Calculated properties

| Crystal | Symmetry | System | Method | DOS within ~0.2 eV of EF [states/eV per atom] |
|---|---|---|---|---|
| tetragonal Pd7Al | I4/mmm | (001) plane strained biaxially by -0.8% | SCAN+rVV10 | 1.036 |